First-principles data

Calculations on acetic acid adsorbed on Si0.5Ge0.5(100)-(2×1), with one H on each dimer atom (non-dissociative adsorption, θ = 0.82 nm⁻²) with rev-vdW-DF2//r2SCAN+rVV10 (remark: not checked against measurements; one random arrangement of the alloy; at best metastable, as a reacted form is lower in r2SCAN+rVV10) yield an E_ads (negative for stable adsorption) of -0.32 eV.
With RPBE-D3//r2SCAN+rVV10, we obtain for EtCOOH adsorbed on α-quartz SiO2(0001) with 9.7 geminal silanols per nm² (non-dissociative adsorption, θ = 0.70 nm⁻²) (remark: the same calculation in r2SCAN+rVV10 missed its lab check) an E_ads (negative for stable adsorption) of -0.55 eV.
Calculations on 1,3-dimethylimidazol-2-ylidene adsorbed on 4H-SiC(0001), with one OH on each top Si atom (non-dissociative adsorption, θ = 1.02 nm⁻²) with rev-vdW-DF2//r2SCAN+rVV10 (remark: not checked against measurements; an idealized termination; at best metastable, as a reacted form is lower in r2SCAN+rVV10) yield an E_ads (negative for stable adsorption) of -0.70 eV.
Calculations on AlCl3 adsorbed on bare TiN(111), ending in Ti (coverage 1.08 per nm², intact) with rev-vdW-DF2 (remark: the same calculation in r2SCAN+rVV10 missed its lab check; counts from the monomer, though the vapour can be largely dimers; at best metastable, as a reacted form is lower in r2SCAN+rVV10) yield an E_ads (negative for stable adsorption) of -2.91 eV.